{"formula": "ZrB2", "sg": "P6/mmm", "case": "added Pt atom, having taken the site of one B, which it pushed off", "xc": "DFT-r2SCAN", "atomic magnetic moment of platinum [Bohr magnetons]": 0, "trace of the relaxation volume tensor [Å³]": 29.6, "minimum Pt-B distance [Å]": 2.07, "minimum Pt-Zr distance [Å]": 2.67}